DFT results

Crystal & Symmetry & System & lab value & Method & Remark & Result \\
\hline
SrHfC$_3$N$_6$ & R3, No. 146 & - & - & PET-OMAD-S (machine-learned potential) & - & G$_H$ 19.16 GPa; Young's modulus (Voigt–Reuss–Hill average) 48.83 GPa; c$_{11}$ 52.86 GPa; c$_{12}$ 29.06 GPa; c$_{13}$ 17.98 GPa; c$_{33}$ 92.45 GPa \\
B2 RuAl & Pm-3m, No. 221 & +0.8% uniaxial deformation along [001] & - & PBEsol & - & density of states within about 0.2 eV of the Fermi energy 0.781 states/eV per atom; Fermi velocity averaged over the Fermi surface 5.639 10⁵ m/s; strain energy per atom 0.614 meV/atom; uniaxial stress σ (positive in tension) 1.929 GPa \\
AuInBr$_4$ & C2/m, No. 12 & - & - & LDA & doubtful & hole effective mass m$_h$* harmonically averaged over directions 1.433 m_e \\
Cd$_2$HgS$_2$Se & P3m1, No. 156 & biaxially strained by +1.6% in the (0001) plane & - & HSE06@PBE & - & calculated direct gap E$_g$,dir 0.950 eV \\
Sr$_2$TiRuO$_6$ & I4/m, No. 87 & biaxially strained by -0.5% in the (100) plane & - & PBE & - & c 7.845 Å; ρ$_{calc}$ 5.733 g cm⁻³; mean nearest-neighbour distance 2.116 Å; strain component in the direction normal to (100) 0.409 % \\
GeSi5N8 & Pm & -1.2% biaxial strain in the (100) plane & - & PBEsol & - & maximum first-shell bond length around germanium 1.832 Å; strain component in the direction normal to (100) 0.918 % \\
ZrSiO4 & Pmc21 & - & ZrSiO4 (zircon, I41/amd): density = 4.6 g/cm³ (natural zircon sand grains) & PBEsol & - & ρ$_{calc}$ 2.966 g cm⁻³; mean nearest-neighbour distance 1.752 Å; lattice constant a 5.960 Å; unit-cell parameter b 8.239 Å; c 4.180 Å; mean Zr-site bond distance (CN = 4) 2.021 Å \\
Cd$_2$SnO$_4$ & Pbam, No. 55 & - & - & PW91 & - & calculated bandgap 0.39 eV \\